Calculated properties

## OH-covered a-SiO2 with 4.1 OH sites per nm², reaction (O)2Zr(NMe2)2* + H2O → (O)2Zr(NMe2)(OH)* + HNMe2 (co-reactant's ligand exchange; following O-H* + Zr(NMe2)4 → O-Zr(NMe2)3* + HNMe2 and then O-H* + O-Zr(NMe2)3* → (O)2Zr(NMe2)2* + HNMe2; the grafted Zr is bonded to two O and one OH of the surface), 1.45 nm² cell
HSE06-D3(BJ)//r2SCAN+rVV10 with a ωB97M-V cluster correction results
remark: r2SCAN+rVV10 missed its lab check on barriers; a barrierless path may exist; one patch of a glass that a learned potential made
E_act (adsorbed reactants → TS): 0.32 eV
transition-state energy relative to the separated reactants: -0.45 eV
ΔE‡_rev (adsorbed products → TS): 1.26 eV
overall activation energy (maximum energy increase from any state to any later state, including desorption): 1.14 eV